Simulation summary

Q: What does HSE06 on r²SCAN+rVV10 geometries give for the AbA CaC AcA CaC AbA polytype of 5-layer WS2 (bottom-up stacking notation, uppercase anions) (remark: not checked against measurements)?
A: The mean electrostatic potential at layer 2's atoms minus layer 1's (from the bottom) is 54.2 mV, the mean electrostatic potential at layer 3's atoms minus layer 2's (from the bottom) is 0.0 mV, the mean electrostatic potential at layer 4's atoms minus layer 3's (from the bottom) is 0.0 mV and the mean electrostatic potential at layer 5's atoms minus layer 4's (from the bottom) is -54.2 mV.

Q: What does r²SCAN+rVV10 give for AbA-BcB-AbA-BcB-AbA-stacked 5-layer MoS2 (bottom-up stacking notation, uppercase anions) (remark: not checked against measurements)?
A: The mean electrostatic potential at layer 2's atoms minus layer 1's (from the bottom) is -45.4 mV, the electron transfer upward from layer 1 to layer 2 is 1.68 ×10¹² cm⁻², the mean electrostatic potential at layer 3's atoms minus layer 2's (from the bottom) is 54.3 mV, the electron transfer upward from layer 2 to layer 3 is -1.80 ×10¹² cm⁻², the mean electrostatic potential at layer 4's atoms minus layer 3's (from the bottom) is -54.3 mV and the electron transfer upward from layer 3 to layer 4 is 1.80 ×10¹² cm⁻².

Q: What does optB86b-vdW give for a 5-layer stack of WSe2 in AbA BaB CbC BaB AbA stacking (bottom-up stacking notation, uppercase anions) (remark: not checked against measurements)?
A: The mean electrostatic potential at layer 2's atoms minus layer 1's (from the bottom) is 9.8 mV, the mean electrostatic potential at layer 3's atoms minus layer 2's (from the bottom) is 48.7 mV, the mean electrostatic potential at layer 4's atoms minus layer 3's (from the bottom) is -48.7 mV and the mean electrostatic potential at layer 5's atoms minus layer 4's (from the bottom) is -9.8 mV.

Task: estimate the HSE06 on r²SCAN+rVV10 geometries result for a 4-layer stack of BN in Ab Bc Ca Ab stacking (bottom-up stacking notation, uppercase anions) (remark: not checked against measurements).
Answer: mean electrostatic potential at layer 2's atoms minus layer 1's (from the bottom) 133.7 mV, mean electrostatic potential at layer 3's atoms minus layer 2's (from the bottom) 116.9 mV and mean electrostatic potential at layer 4's atoms minus layer 3's (from the bottom) 90.2 mV